Simulation summary

We ran HSE06 on r²SCAN geometries on an O atom (bonded to 2 Ga and 1 Zn; to 2 Ga and 2 Zn without the defect; 3.51 Å from the defect) at interstitial H (charge +1; as a hydroxyl; nearest metals Zn at 2.4 Å, Zn at 2.4 Å, Zn at 2.4 Å, Zn at 2.6 Å and In at 2.7 Å) in amorphous In-Ga-Zn oxide (In:Ga:Zn = 1:1:4) (remark: such values missed their lab check; a learned potential made the glass; includes a lasting rearrangement of the glass) and found that its quadrupole coupling C_Q of ¹⁷O is 4.54 MHz.